Computed values

compound; space group; system; theory; remark; result
orthorhombic GaCoHo (001) surface; Pnma, no. 62; outermost layer Ho, subsurface Ga; r2SCAN; -; surface energy per unit area 1.73 J/m²
Sr7Zr(BO3)6; R-3; Zr vacancy; r2SCAN with HSE06 band edges; -; "(-3/-4) charge transition level above the VBM 2.97 eV; (-3/-4) charge transition level below the CBM 2.89 eV"
MgNi2Sn; Fm-3m; (100) surface, ending in half a plane of Ni over MgSn; r2SCAN; -; tensile surface stress τ averaged over in-plane directions 0.2 N/m
orthorhombic SnPtSe; Pca21, no. 29; Br replacing Se (Br_Se); r2SCAN with HSE06 band edges; further charges may be stable; "(+1/0) charge transition level above the VBM 0.64 eV; (+1/0) charge transition level below the CBM 0.00 eV"
BaSrNb4O12; P4/mmm; (001) surface, ending in half a plane of SrO2 over Nb2O4, from the bulk band edges; r2SCAN; -; electron affinity χ 4.05 eV
monoclinic SnYF7; P21/c, no. 14; Sn self-interstitial (Sn_i); r2SCAN with HSE06 band edges; further charges may be stable; "ZPL energy for hole capture by the 0 charge state 4.71 eV; lattice relaxation energy for hole capture by the 0 charge state 1.75 eV; average vibrational quantum for hole capture by a center of charge 0 40 meV; lower-bound estimate of the Huang–Rhys parameter S for hole trapping in charge state 0 44.4; classical hole capture barrier from the configuration coordinate diagram (initial charge 0) 1.25 eV; luminescence peak if a centre of charge 0 captures a hole radiatively 2.96 eV"
tetragonal ordered Ge0.75Si0.25 (101) surface; P-4m2, no. 115; outermost layer GeSi, subsurface 2 Ge; r2SCAN; -; electron work function 4.99 eV
half-Heusler RhZrSb; -; Rh vacancy (V_Rh); r2SCAN with HSE06 band edges; -; "(-2/-3) charge transition level above the VBM 1.24 eV; (-2/-3) charge transition level below the CBM 0.30 eV"